{"formula": "6H-RbMgF3", "case": "small electron polaron", "xc": "r2SCAN", "remark": "no self-trapped carrier was found", "polaron binding energy [eV]": 0.00}
{"formula": "ZnSe", "case": "Zr atom occupying a Zn lattice site", "xc": "HSE06", "remark": "further charges may be stable", "(+2/+1) level relative to the valence band maximum [eV]": 1.35, "(+2/+1) level's depth below the conduction band minimum [eV]": 1.06, "(+1/0) level relative to the valence band maximum [eV]": 2.27, "(+1/0) level's depth below the conduction band minimum [eV]": 0.15}
{"formula": "CaAl2Si2-type BaMg2As2", "sg": "P-3m1, no. 164", "case": "Dy atom occupying a Ba lattice site, growth conditions most conducive to defect formation", "xc": "r2SCAN+rVV10 with HSE06 band edges", "defect formation energy of the +1 charge state for E_F at the valence band edge [eV]": -0.45, "defect formation energy of the 0 charge state for E_F at the valence band edge [eV]": 1.19}
{"formula": "RbVO2(SeO4)·3H2O", "sg": "P2_1, no. 4", "case": "(100) surface, top layer O (out of OSe), then H (out of OH), O (out of OH), O, Se (out of OSe) and H", "xc": "r2SCAN", "surface energy [J m⁻²]": 0.30}
{"formula": "NbRh", "sg": "Pmma", "case": "(001) surface, ending in Nb over 2 Rh", "xc": "r2SCAN", "tensile surface stress τ averaged over in-plane directions [N/m]": 2.0}
{"formula": "GdTixCr1−xO3 (x = 0.25)", "sg": "Pnma, no. 62", "case": "random-alloy phase", "xc": "HSE06", "computed bandgap energy [eV]": 2.14}
{"formula": "Nd3ReO7", "sg": "Cmcm, no. 63", "case": "(110) surface, top layer 2 O, then O, from the bulk band edges", "xc": "HSE06", "remark": "4f levels left out", "E_vac − E_VBM [eV]": 4.93}
{"formula": "InP1−xNx (x = 0.033)", "sg": "P6_3mc, no. 186", "case": "random-alloy phase", "xc": "r2SCAN+rVV10", "E_f [eV atom⁻¹]": -0.33}